First-principles data

amorphous InGaZnO4 of low density (4.75 g/cm³), O atom (bonded to 2 Ga and 1 Zn; 2.74 Å from the defect) at interstitial H (charge -1; as a hydroxyl; nearest metals Ga at 2.3 Å, In at 2.6 Å, Zn at 3.0 Å, Ga at 3.1 Å and In at 3.1 Å)
functional: LAK on r2SCAN geometries
remark: such values missed their lab check; a learned potential made the glass; metals trap two of the electrons, and in HSE06 such forms are almost never as stable as charge +1
C_Q(¹⁷O): 4.69 MHz

Ti [P6_3/mmc, no. 194], in tension along [0001], other stresses relaxed
functional: DFT-r2SCAN
remark: in r2SCAN the structure is unstable, or nearly so, even before it's strained
transverse strain ε_[2-1-10] under an applied tensile strain of 15%: -4.0 %
transverse strain ε_[2-1-10] under an applied tensile strain of 17.5%: -4.8 %
transverse strain ε_[2-1-10] under an applied tensile strain of 20%: -5.5 %
transverse strain ε_[2-1-10] under an applied tensile strain of 22.5%: -6.1 %
transverse strain ε_[2-1-10] under an applied tensile strain of 25%: -6.5 %
transverse strain ε_[2-1-10] under an applied tensile strain of 27.5%: -6.9 %

gas-phase dissociative electron attachment e⁻ + Co(acac) → Co + acac⁻, acac: acetylacetonato
functional: B2GP-PLYP-D3(BJ)//ωB97X-D3(BJ)
remark: not checked against measurements; spin-contaminated; an electronic state is unsure
reaction threshold energy from thermochemistry at 0 K: 0.46 eV

a-InZnO (In:Zn = 1:3), Zn atom (bonded to 4 O; 2.38 Å from the defect) at interstitial H (charge -1; as a hydroxyl; nearest metals Zn at 2.4 Å, Zn at 2.5 Å, Zn at 2.6 Å, Zn at 2.6 Å and Zn at 2.7 Å)
functional: HSE06 on r2SCAN geometries
remark: such values missed their lab check; a learned potential made the glass; it may ionize in a larger cell; metals trap two of the electrons, and in HSE06 such forms are almost never as stable as charge +1
⁶⁷Zn NQCC (C_Q): -21.9 MHz

an isolated pair of neutral Cd and Os atoms, lowest electronic state found, relative to the separate atoms
functional: scalar-relativistic PBE0
remark: not checked against measurements; lacks spin-orbit coupling, which matters here
potential energy of interaction with the atoms 1.1 Å apart: 174.5 eV
potential energy of interaction with the atoms 1.2 Å apart: 113.7 eV
potential energy of interaction with the atoms 1.3 Å apart: 74.63 eV
potential energy of interaction with the atoms 1.4 Å apart: 49.44 eV
potential energy of interaction with the atoms 1.5 Å apart: 33.00 eV
potential energy of interaction with the atoms 1.6 Å apart: 21.96 eV

clean TiN(100), reaction [C2F3O2]* + MoO2Cl2 → Cl* + [C2F3O2]MoO2Cl* at a full inhibitor layer of CF3COOH (bound by CF3COOH → C2O2F3* + ½ H2; 5.6 per nm²), 1.78 nm² cell, gas at 10 Pa
functional: transition-state theory on optB88-vdW//r2SCAN+rVV10
remark: not checked against measurements; from a constrained structure, not a true saddle; the final products' energy is unknown; with estimated vibrations
log10(net TOF / s⁻¹) at 250 °C, without competing reactions: -33.7
log10(net TOF / s⁻¹) at 400 °C, without competing reactions: -26.7
log10(net TOF / s⁻¹) at 550 °C, without competing reactions: -22.1

atomic O adsorbed on bare α-quartz SiO2(0001), closed by siloxane bridges, coverage 0.70 per nm²
functional: r2SCAN+rVV10
remark: not checked against measurements
adsorption energy (negative if bound): -0.11 eV
adsorption energy E_ads, with ½ E(O2) as the adsorbate reference: 2.72 eV

the gas-phase reaction Ti(NiPr2)(OMe)3 → TiH(OMe)3 + iPrN=CMe2
functional: CCSD(T)//PBE0-D3(BJ)
remark: not checked against measurements
one-step activation enthalpy at 298 K: 173.7 kJ mol⁻¹

amorphous HfO2 surface bearing 6.7 OH groups per nm², reaction O-[C5H13O2Si]* + Hf(OtBu)4 → O-Hf(OtBu)3* + [C5H13O2Si]OtBu* (Hf(OtBu)4 = tetrakis(tert-butoxo)hafnium) at a full inhibitor layer of trimethoxy(propyl)silane (bound by Si(nPr)(OMe)3 + H* → SiC5H13O2* + CH4O; 2.5 per nm²), 1.19 nm² cell
functional: r2SCAN+rVV10
remark: not checked against measurements; a higher saddle may lie on the way; an unconfirmed saddle; crowded by its periodic images; one patch of a glass that a learned potential made
E_TS − E_IS, with the adsorbed state as initial state (IS): 3.04 eV

wurtzite GaN with 4.17% Mg and 4.17% Si on the cation sublattice, stress-free, one quasi-random Ga44Mg2Si2N48 cell, lowest unconstrained path found for polarization reversal in 48 formula units
functional: DFT (LDA)
remark: not checked against measurements
energy barrier for polarization reversal: 119.7 meV per formula unit

zinc-blende ZnS(110) with 1 ML of H2S (one per surface Zn), one-third dissociated into SH and H, band of the torsion of SH bonded to Zn (mixed with the bend of SH bonded to three Zn; the higher in wavenumber of 2 such; one mode per cell), 1.2 nm² cell
functional: DFT-PBEsol
ν̃_harm: 489 cm-1

amorphous Al2O3 with 7.2 F per nm², surface Al atom (bonded to F and 4 O, and to O of the adsorbate; 1.7 Å below the adsorbate-free surface's top heavy atom) beside intact adsorbed iPrOH, coverage 0.90 per nm²
functional: PBEsol ΔSCF on r2SCAN+rVV10 geometries
remark: its lab check passed, but had no case like this; one small patch, and a learned potential made the glass; the surface is metastable, as it has a lower form; its calibration, in a metal, may not carry over
binding energy E_b of the aluminum 2p3/2 level with respect to the vacuum level of the surface without adsorbates (calibrated to one measured line): 81.52 eV